Simulation summary

An O vacancy with one H 2.1 Å away (charge 0; as H on metal; the missing O was bonded to 2 In, 1 Ga and 1 Zn; the metals nearest to the vacant site are In at 1.7 Å, In at 1.8 Å, Ga at 2.5 Å, Zn at 2.6 Å and Zn at 3.2 Å) in amorphous In-Ga-Zn oxide (In:Ga:Zn = 2:1:3) was studied in HSE06 on r2SCAN geometries (remark: not checked against measurements; a learned potential made the glass; this form is never the stable one in HSE06), where its standard deviation of the full EPR spectrum due to In, Ga and H hyperfine splittings equals 282.4 mT, its square root of the second central moment of the full EPR spectrum due to In, Ga and H hyperfine interactions without the nucleus contributing most equals 157.7 mT and its spin participation ratio (as a fraction of a cell of about 160 atoms) equals 0.051.

An O vacancy with one H 2.5 Å away (charge 0; as H on metal; the missing O was bonded to 1 Ga and 2 Zn; the metals nearest to the vacant site are Ga at 1.7 Å, Zn at 1.8 Å, Zn at 2.2 Å, Ga at 3.5 Å and Zn at 3.6 Å) in amorphous InGaZnO4 of low density (5.24 g/cm³) was studied in LAK on r2SCAN geometries (remark: not checked against measurements; a learned potential made the glass; this form is never the stable one in HSE06), where its standard deviation of the full EPR spectrum due to In, Ga and H hyperfine splittings equals 41.3 mT, its square root of the second central moment of the full EPR spectrum due to In, Ga and H hyperfine interactions without the nucleus contributing most equals 5.7 mT and its spin participation ratio (as a fraction of a cell of about 170 atoms) equals 0.047.

Within LAK on r2SCAN geometries, an O vacancy with one H 3.3 Å away (charge 0; as H on metal; the missing O was bonded to 3 In; the metals nearest to the vacant site are In at 1.6 Å, In at 2.1 Å, In at 2.4 Å, In at 3.1 Å and In at 3.8 Å) in a-In2O3 (remark: not checked against measurements; a learned potential made the glass; this form is never the stable one in HSE06) is found to have a standard deviation of the full EPR spectrum due to In, Ga and H hyperfine splittings of 206.0 mT, a square root of the second central moment of the full EPR spectrum due to In, Ga and H hyperfine interactions without the nucleus contributing most of 128.3 mT and a spin participation ratio (as a fraction of a cell of about 180 atoms) of 0.059.

An O vacancy with one H 3.1 Å away (charge 0; as a hydroxyl; the missing O was bonded to 1 In and 2 Ga; the metals nearest to the vacant site are Ga at 1.5 Å, Ga at 1.5 Å, Ga at 3.0 Å, In at 3.0 Å and In at 3.4 Å) in amorphous In-Ga-O with In:Ga = 1:5 was studied in HSE06 on r2SCAN geometries (remark: not checked against measurements; a learned potential made the glass; this form is never the stable one in HSE06), where its standard deviation of the full EPR spectrum due to In, Ga and H hyperfine splittings equals 157.9 mT, its square root of the second central moment of the full EPR spectrum due to In, Ga and H hyperfine interactions without the nucleus contributing most equals 24.7 mT and its spin participation ratio (as a fraction of a cell of about 180 atoms) equals 0.018.